r2SCAN meta-GGA gives a self-supporting film (orientation (100), thickness 0.56 nm) of palladium monosilicide [#62] (8 atomic layers, Si termination top and bottom, bulk-truncated d_12(Si–Pd) = 0.97 Å) a relaxed interlayer spacing (layers 1 and 2 from the top) of 0.887 Å, a relaxed interlayer spacing (layers 2 and 3 from the top, negative as they have swapped) of -0.088 Å and a relaxed interlayer spacing (layers 3 and 4 from the top) of 1.044 Å. r2SCAN meta-GGA gives a self-supporting film (orientation (011̄1), thickness 0.47 nm) of tantalum heminitride [#164] (6 atomic layers, Ta termination top and bottom, bulk-truncated d_12(Ta–N) = 0.18 Å) a relaxed interlayer spacing (layers 1 and 2 from the top, negative as they have swapped) of -0.083 Å, a relaxed interlayer spacing (layers 2 and 3 from the top) of 0.314 Å and a relaxed interlayer spacing (layers 3 and 4 from the top) of 1.938 Å. r2SCAN meta-GGA gives a self-supporting film (orientation (100), thickness 1.24 nm) of cobalt disilicide [#225] (thickness 9 atomic layers, two Si-terminated surfaces, plus an ordered top-side O adlayer, areal density 7.1 at./nm²) (remark: magnetic here, unlike the bulk, perhaps spuriously) a relaxed interlayer spacing (layers 1 and 2 from the top) of 1.162 Å, a relaxed interlayer spacing (layers 2 and 3 from the top) of 1.476 Å and a relaxed interlayer spacing (layers 3 and 4 from the top) of 1.284 Å. r2SCAN meta-GGA predicts that a self-supporting film (orientation (110), thickness 0.7 nm) of columbium [#229] (thickness: 3 atomic layers, adsorbate: O (ordered, top side only), coverage: 6.4 atoms/nm²) has a relaxed interlayer spacing (layers 1 and 2 from the top) of 2.356 Å and a relaxed interlayer spacing (layers 2 and 3 from the top) of 2.248 Å.